According to PET-OMat-S (machine-learned potential), Ru5Ni5IrCo (Imm2) has a bulk modulus of 242 GPa. At the PBEsol level, neutral antisite antimony on the germanium sublattice in Ti5Ge2Sb (I4/mcm) (32-site supercell) shows a density of states within about 0.4 eV of the Fermi level of 0.942 states/eV per atom. At the revM11 level, a neutral sulfur vacancy defect (site 5 of 6) in Zn7S6Se (Cm) (28-site supercell) shows a theoretical widest gap near the Fermi level of 7.520 eV and a theoretical gap between filled and empty levels of 7.520 eV. At the PBEsol level, Pt substituting for Cu in Sc2CuSi3 (Fmmm) (1 in 6) shows a density of states within about 0.4 eV of the Fermi level of 0.372 states/eV per atom. At the PBEsol level, a substitutional gallium impurity at the titanium site in titanium disilicide (TiSi2) (P3_212) (site fraction 1/9) shows a substitution energy of 3.33 eV. At the r2SCAN level, a (100) slab of CdZn4Te5 (I-4) (t_film = 14.6 Å) shows a surface energy of 0.58 J/m2. At the HISS level, Mn substituting for Ge in MgGeP2 (I-42d) (1 in 8) shows a theoretical widest gap near the Fermi level of 1.238 eV, a theoretical gap between filled and empty levels of 0.000 eV, a net spin moment of the cell of 3 μB and a largest spin moment on one atom of 3.804 μB. Experimentally, undoped MgGeP2 (sphalerite, F-43m) has a band gap of 2.0 eV. At the PBEsol level, a substitutional germanium impurity at the gallium site in MoMnGaC (P-3m1) (site fraction 1/8) shows a density of states within about 0.4 eV of the Fermi level of 0.515 states/eV per atom, a spin polarisation near the Fermi level of -26.46 %, a net spin moment of the cell of 16.73 μB and a largest spin moment on one atom of 2.005 μB.